Simulation summary

tetragonal Bi1 In1 (P4/nmm)
functional: r²SCAN
phonon-limited resistivity at 300 K: 48.0 μΩ cm
measured: resistivity 100 μΩ cm

hexagonal Sn3 Zr5 (P6_3/mcm)
functional: r²SCAN
percent change of axes for 1 percent of volume (a): 0.31
percent change of axes for 1 percent of volume (c): 0.39

orthorhombic Au2 Se4 Sn1 Sr1 (I222)
functional: HSE06 + spin-orbit coupling
undoped carriers of each sign (600 K): 1.3e+14 per cm³
undoped carriers of each sign (900 K): 2e+16 per cm³

ZnB2C8N8 (P-3m1)
functional: r2SCAN+rVV10
rms displacement at 298 K (Zn, c): 0.150 Å
rms displacement at 298 K (Zn, perpendicular to c): 0.129 Å
rms displacement at 298 K (B, c): 0.129 Å
rms displacement at 298 K (B, perpendicular to c): 0.133 Å
rms displacement at 298 K (C, c): 0.144 Å
rms displacement at 298 K (C, perpendicular to c): 0.150 Å